NiCeAs [P6₃/mmc, No. 194]; PBEsol+SOC; total magnetic moment per atom: 0.23 μB per atom
AlCuMg [Imma, No. 74]; HSE06 hybrid DFT; lowest zone-centre optic mode frequency (negative when imaginary): 97.16 cm^-1
CdSnPAs [R3m]; r2SCAN meta-GGA; cell length a: 4.255 Å; c-axis length: 20.79 Å; D_calc: 5.151 g/cc; nearest-neighbor distance averaged over all atoms: 2.534 Å
rock-salt SnTe [Fm3̄m, No. 225], -1.5% uniaxial strain parallel to [001]; PET-MAD-S 1.6 (machine-learned potential); lowest zone-centre optic mode frequency (negative when imaginary): 12.22 cm^-1
GaAuBa₄ [P4/mmm, No. 123]; LDA+SOC; calculated Eg: 0.00 eV
HgPb3STe3 [R3m]; r2SCAN meta-GGA (remark: without LO-TO splitting); highest-frequency Γ mode without LO–TO splitting: 186 cm^-1
InYNa₂O₄ [P2/m, No. 10]; vdW-DF2; volume: 14.0 A^3/atom
HfNiCuAl [F-43m]; MACE-MPA-0 (machine-learned potential); volume: 14.5 A^3/atom